Simulation summary

| Compound | Space group | System | Theory | Remark | log10 of the vacancy concentration per host atom required to trap 50% of the S at 100 °C | log10 of the vacancy concentration per host atom required to trap 50% of the S at 400 °C | log10 of the vacancy concentration per host atom required to trap 50% of the S at 800 °C |
|---|---|---|---|---|---|---|---|
| RhAl | Pm-3m | S trapped at a vacancy of Al | RPBE on rescaled r2SCAN geometries | not checked against measurements; the small cell strains the interstitial, raising its energy | -43.2 | -24.3 | -15.6 |